DFT results

Compound  Symmetry  System  Functional  Remark  Result
β-Ga2O3  C2/m  vacancy of Ga, on the Ga site with 4 O neighbours at a mean 1.84 Å, net spin 1 μB at charge -2 and 0 μB at charge -3, in a metastable form at charge -2  DD-r2SCAN  one charge is never the lowest (negative U); such values missed their lab check  vertical emission energy if radiative (electron capture at charge -2) 1.41 eV; vertical photoionization energy (electron release from charge -3) 4.17 eV
SiH2Cl2 adsorbed on Si-terminated HfSi(210) (axes b < c < a)  -  -  optB88-vdW//rev-vdW-DF2  the same calculation in rev-vdW-DF2 missed its lab check  adsorption energy (negative if bound) -1.70 eV; formation energy (against HCl(g), SiH4(g) and H2(g)) -3.35 eV
amorphous InGaZnO4 (cooled at 270 K/ps)  -  O atom (bonded to 1 In and 3 Zn; 3.61 Å from the defect) at an O vacancy (charge +2; the missing O was bonded to 1 In and 2 Zn; nearest metals Zn at 1.9 Å, Zn at 2.3 Å, In at 2.4 Å, Zn at 3.3 Å and In at 3.3 Å)  r2SCAN  not checked against measurements; a learned potential made the glass; without the cell's charged background, about 0.2 eV higher per unit of positive charge; with the core hole its sign may differ  initial-state O 1s binding-energy shift (relative to its element's mean in the defect-free film) 0.27 eV; initial-state O 1s binding-energy shift (relative to the same atom without the defect) 0.04 eV
BF* dissociation to B* and F* on the Ir(211) surface  -  -  r2SCAN+rVV10//rev-vdW-DF2  the same calculation in rev-vdW-DF2 missed its lab check; the barrier may be too low, as DFT didn't follow the whole path  activation barrier from the adsorbed reactant 1.65 eV